r2SCAN meta-GGA run on a-InGaZnO4, O atom (neighbours Ga at 1.87 Å (which has 4 O), Ga at 1.96 Å (5 O), Ga at 2.02 Å (6 O), In at 2.21 Å (6 O)), pristine, quenched model 4 (remark: not checked against measurements; a learned potential made the glass) finished: initial-state contribution to the O 1s binding energy shift from the average over O atoms in the defect-free film = -0.26 eV